With DD-PBE0 on HSE06 geometries, we obtain for an Al–Pt defect pair (AlSi–PtSi) in c-elemental silicon (charge 0, spin 1/2, about C1 symmetry, nucleus: Si with 3 Si at 2.34 to 2.36 Å and 1 Al at 2.43 Å, 6.07 Å from the atom with the most spin) (remark: the isotropic part lacks core polarization) an isotropic ²⁹Si hyperfine coupling a of -26.4 MHz and an axial ²⁹Si hyperfine coupling b (A∥ = a + 2b) of -6.14 MHz.